Simulation summary

L12 Ni3Ge, -3% biaxial strain in the (111) plane; DFT-HSE06 (remark: without LO-TO splitting); highest optical phonon frequency at Γ: 342 1/cm
FeCo2AlC [P4/mmm, No. 123], +2% biaxial strain in the (100) plane, other dimensions held; MACE-MPA-0 (machine-learned potential); strain energy: 12.11 meV per atom; average in-plane normal stress (+ tensile, − compressive): 8.862 GPa
Co2Ir [P-6m2, No. 187], on the lattice of Ru2Ir; DFT-PBEsol; electronic density of states near the Fermi level (within about 0.2 eV): 1.264 states/eV per atom; degree of spin polarisation around E_F: -20.86 %; largest single-site spin moment (m_max): 1.928 μB
CdPd5As [P4/mmm, No. 123]; HSEsol; calculated VBM–CBM gap: 0.00 eV
Rb3AlH6 [Fm-3m]; WC; calculated VBM–CBM gap: 2.64 eV
Sc2Ag3 [I4/mmm, No. 139]; optB88-vdW; electronic density of states near the Fermi level (within about 0.2 eV): 0.732 states/eV per atom
Zr3GeO8 [I-42m, No. 121]; DFT-r2SCAN; calculated VBM–CBM gap: 4.60 eV
Ti3NbMoGe3 [P4mm, No. 99]; DFT-PBEsol; electronic density of states near the Fermi level (within about 0.2 eV): 0.840 states/eV per atom; degree of spin polarisation around E_F: -7.16 %; largest single-site spin moment (m_max): 0.275 μB